Computed values

Calculations on triclinic KAgSn2Cl6 (space group P1, no. 1) with r2SCAN+rVV10 yield a formation energy from the elements of -1.30 eV/atom.
Calculations on trigonal KSrCrCl6 (space group P-31c, no. 163) with r2SCAN+U+rVV10 yield an average Bader volume of K of 21.4 Å³, an average Bader volume of Sr of 19.3 Å³, an average Bader volume of Cr of 9.2 Å³ and an average Bader volume of Cl of 33.7 Å³.
With r²SCAN, we obtain for Sc5CuZn4 (space group P4/mmm) an average imaginary part of the interband relative permittivity (800–2500 nm) of 11.
Calculations on tetragonal CoMnCrO4 (space group P4_122, no. 91) with r2SCAN+U yield a shear modulus of 70.5 GPa, an E of 187 GPa, a ν of 0.33, a ρ of 5.16 g/cm3, a bulk modulus of 183 GPa and a universal anisotropy factor AU of 0.70.
With r²SCAN, we obtain for HfRuGa5 (space group P4/mmm) a wavelength of the dip in reflectivity of 420 nm and a reflectance at the dip of 43 %.
With r²SCAN, we obtain for orthorhombic Rh3PdGe2 (space group Pmc2_1, no. 26) a stiffness coefficient c44 of 63.9 GPa, a stiffness coefficient c55 of 94.8 GPa and a stiffness coefficient c66 of 62.7 GPa.
With HSE, we obtain for monoclinic Sc4BiSb2As (space group P2/m, no. 10) a calculated band gap Eg of 0.00 eV.
Calculations on tetragonal Na3Mg2H7 (space group I4/mmm, no. 139) with r2SCAN + SOC yield a spin-orbit-induced spin splitting in the valence band of 0.00 meV, a VB spin-splitting coefficient α of 0.00 eV Å, a spin-splitting energy ΔE (CB) of 0.00 meV and a conduction-band spin-splitting coefficient α of 0.00 eV Å.